First-principles data

[PET-OMat-S (machine-learned potential)] LaAg3Zn in Cm: G_H = 13.47 GPa, Hill-averaged Young's modulus = 37.75 GPa, polycrystalline Poisson's ratio ν (Hill average) = 0.402, longitudinal acoustic velocity (polycrystalline average) = 3.192 km/s, polycrystalline transverse sound velocity = 1.294 km/s, elastic Debye temperature θ_D = 156.1 K